According to r²SCAN, boron-doped 4H-SiC (P6_3mc) containing 1.0×10²¹ cm⁻³ of substitutional B_Si (2.08% of that sublattice) (periodic array of neutral dopants, site beside 4 C (hexagonal), at the undoped r2SCAN lattice, site symmetry 3m) (remark: the same calculation in HSE06 missed its lab check; another form is close in energy, and other methods may prefer it) has a rigid-band optical mass change on switching on spin-orbit coupling (undoped host at the same hole concentration) of 0.0 %.